LuVO3 (space group Pnma) | HSE | ΔHf: -3.2 eV/atom
triclinic Ti12Sn3O32C (space group P1, No. 1), spin polarization neglected | r2SCANh | ΔHf: -2.9 eV/atom
hexagonal Ta2GeB (space group P6_3/mmc, No. 194) | r²SCAN | ΔHf: -0.5 eV/atom
triclinic Zn12Ge5O24C (space group P1, No. 1) | r2SCANh | ΔHf: -1.7 eV/atom
tetragonal MnCs2Cl5 (space group P4/mmm, No. 123) | r2SCAN+U+rVV10 | ΔHf: -1.9 eV/atom
trigonal Cd2HgTe3 (space group P3m1, No. 156) | r2SCAN+rVV10 | ΔHf: -0.4 eV/atom
triclinic MoIrSb4C6O6F26 (space group P1, No. 1) | r2SCAN+rVV10 | ΔHf: -1.9 eV/atom
cubic ordered Mg0.25Zn0.75O (space group Pm-3m, No. 221) | r²SCAN | ΔHf: -1.9 eV/atom
rhombohedral Zr4LaSe8 (space group R-3m, No. 166) | r²SCAN | ΔHf: -1.7 eV/atom
orthorhombic Ga6Sr2O11 (space group Pnnm, No. 58) | HSE | ΔHf: -2.2 eV/atom
hexagonal Al31ZnV64C32 (space group P-6m2, No. 187) | r²SCAN | ΔHf: -0.6 eV/atom
orthorhombic RhTbO3 (space group Pnma, No. 62) | r²SCAN | ΔHf: -2.5 eV/atom
trigonal ordered Mg0.5Cd0.5O (space group P3m1, No. 156) | r²SCAN | ΔHf: -2.0 eV/atom
orthorhombic PtScSi (space group Pnma, No. 62) | r²SCAN | ΔHf: -1.3 eV/atom
orthorhombic Zn2NI (space group Pnma, No. 62) | r2SCAN+rVV10 | ΔHf: -0.4 eV/atom
triclinic Ni9CuO10 (space group P-1, No. 2) | r²SCAN | ΔHf: -1.1 eV/atom
triclinic VS4I (space group P-1, No. 2) | r²SCAN | ΔHf: -0.5 eV/atom
cubic PdWTi2 (space group Fm-3m, No. 225) | GGA-PBEsol | ΔHf: -0.3 eV/atom
hexagonal Al4CoU (space group P-62m, No. 189) | r²SCAN | ΔHf: -0.4 eV/atom
hexagonal InRhGd (space group P-62m, No. 189) | r²SCAN | ΔHf: -0.8 eV/atom
Sc2AuZn (space group P4/mmm) | r2SCAN+rVV10 | ΔHf: -0.6 eV/atom
monoclinic ScO2 (space group C2/m, No. 12) | r²SCAN | ΔHf: -3.1 eV/atom
MnFeSi (space group P3m1) | r²SCAN | ΔHf: -0.2 eV/atom
rhombohedral Sr3Fe2Se6O18 (space group R-3c, No. 167) | r2SCAN+U | ΔHf: -1.7 eV/atom
orthorhombic Sn7Rh2Sr3 (space group Cmmm, No. 65) | r²SCAN | ΔHf: -0.6 eV/atom
Ti4GaN2 (space group P63/mmc) | r²SCAN | ΔHf: -1.4 eV/atom
Pb4SeS3 (space group R-3m) | r²SCAN | ΔHf: -0.7 eV/atom
Mg8Ga16OTe15Se16 (space group P1) | HSEsol | ΔHf: -0.8 eV/atom
orthorhombic Ru2ThB2 (space group Fddd, No. 70) | GGA-PBEsol | ΔHf: -0.6 eV/atom
monoclinic InCuSeS (space group Cc, No. 9) | HSE | ΔHf: -0.6 eV/atom
monoclinic W2Ce2Si2C (space group C2/m, No. 12) | r²SCAN | ΔHf: -0.5 eV/atom
cubic InCuPdHf (space group F-43m, No. 216) | r²SCAN | ΔHf: -0.5 eV/atom